{"compound": "WC-type MoN", "space_group": "P-6m2", "system": "-3% biaxial strain in the (0001) plane", "method": "DFT-PBEsol", "ε_zz (z normal to the (0001) plane) [%]": 1.949}
{"compound": "TiTaC2", "space_group": "R-3m", "system": "(0001) in-plane biaxial strain of +3%", "method": "DFT-PBEsol", "ε_zz (z normal to the (0001) plane) [%]": -1.798}
{"compound": "HfZrSSe3", "space_group": "P3m1", "system": "+1.5% biaxial strain in the (0001) plane", "method": "PBE+D3(BJ)", "ε_zz (z normal to the (0001) plane) [%]": -0.620}
{"compound": "ordered In0.4Ga0.4Al0.2Sb", "space_group": "R3m", "system": "(0001) in-plane biaxial strain of -0.75%", "method": "DFT-PBE", "ε_zz (z normal to the (0001) plane) [%]": 0.395}
{"compound": "cinnabar HgTe", "system": "(0001) in-plane biaxial strain of +1%", "method": "DFT-PBE", "ε_zz (z normal to the (0001) plane) [%]": -0.399}
{"compound": "Ba6GeN2Te", "space_group": "P-6m2", "system": "(0001) in-plane biaxial strain of -0.5%", "method": "DFT-PBE", "ε_zz (z normal to the (0001) plane) [%]": 0.078}
{"compound": "LiFe6Ge4", "space_group": "R-3m", "system": "(0001) in-plane biaxial strain of +0.75%", "method": "DFT-PBEsol", "ε_zz (z normal to the (0001) plane) [%]": -0.452}
{"compound": "Au2CuIn3Sn6", "space_group": "P3m1", "system": "(0001) in-plane biaxial strain of +1.6%", "method": "DFT-PBEsol", "ε_zz (z normal to the (0001) plane) [%]": -1.359}
{"compound": "ordered In0.25Ga0.75Te0.5Se0.5", "space_group": "P3m1", "system": "(0001) in-plane biaxial strain of -3%", "method": "PBE+D3(BJ)", "ε_zz (z normal to the (0001) plane) [%]": 2.263}
{"compound": "ordered Sn0.3Ge0.7", "space_group": "R3m", "system": "(0001) in-plane biaxial strain of +0.75%", "method": "DFT-PBE", "ε_zz (z normal to the (0001) plane) [%]": -0.354}
{"compound": "YLuO3", "space_group": "P3m1", "system": "(0001) in-plane biaxial strain of -3%", "method": "DFT-PBE", "ε_zz (z normal to the (0001) plane) [%]": 3.356}
{"compound": "ordered In0.5Ga0.5P0.5Sb0.5", "space_group": "P3m1", "system": "(0001) in-plane biaxial strain of +1.2%", "method": "DFT-PBEsol", "ε_zz (z normal to the (0001) plane) [%]": -0.526}
{"compound": "Ca2P", "space_group": "R-3m", "system": "(0001) in-plane biaxial strain of -0.5%", "method": "r2SCAN+D3(BJ)", "ε_zz (z normal to the (0001) plane) [%]": 0.254}
{"compound": "ordered Ga0.5Al0.5N", "space_group": "P3m1", "system": "(0001) in-plane biaxial strain of -2.4%", "method": "DFT-PBE", "ε_zz (z normal to the (0001) plane) [%]": 1.121}
{"compound": "ordered Ta0.6Nb0.4C", "space_group": "R-3m", "system": "(0001) in-plane biaxial strain of -0.5%", "method": "DFT-PBEsol", "ε_zz (z normal to the (0001) plane) [%]": 0.365}
{"compound": "MgGeN2", "space_group": "P3m1", "system": "(0001) in-plane biaxial strain of +1%", "method": "DFT-PBE", "ε_zz (z normal to the (0001) plane) [%]": -0.449}
{"compound": "shandite-type Rh3Pb2S2", "system": "(0001) in-plane biaxial strain of +2%", "method": "DFT-PBEsol", "ε_zz (z normal to the (0001) plane) [%]": -1.508}
{"compound": "S", "space_group": "P3221", "system": "(0001) in-plane biaxial strain of -0.75%", "method": "r2SCAN+D3(BJ)", "ε_zz (z normal to the (0001) plane) [%]": 0.058}
{"compound": "ScVAs2", "space_group": "R-3m", "system": "(0001) in-plane biaxial strain of -0.8%", "method": "DFT-PBEsol", "ε_zz (z normal to the (0001) plane) [%]": 0.799}
{"compound": "HfZr", "space_group": "P-6m2", "system": "-3% biaxial strain in the (0001) plane", "method": "DFT (r2SCAN)", "ε_zz (z normal to the (0001) plane) [%]": 2.132}
{"compound": "InSbSe3", "space_group": "R3m", "system": "(0001) in-plane biaxial strain of +1.5%", "method": "r2SCAN+D3(BJ)", "ε_zz (z normal to the (0001) plane) [%]": -1.567}
{"compound": "ordered Ge0.5Si2Sn0.5C2", "space_group": "P3m1", "system": "(0001) in-plane biaxial strain of -0.75%", "method": "rev-vdW-DF2", "ε_zz (z normal to the (0001) plane) [%]": 0.114}
{"compound": "CdHgSSe", "space_group": "R3m", "system": "-3% biaxial strain in the (0001) plane", "method": "DFT-PBEsol", "ε_zz (z normal to the (0001) plane) [%]": 2.807}
{"compound": "TaNb2CN2", "space_group": "P-6m2", "system": "(0001) in-plane biaxial strain of +3%", "method": "DFT-PBEsol", "ε_zz (z normal to the (0001) plane) [%]": -0.884}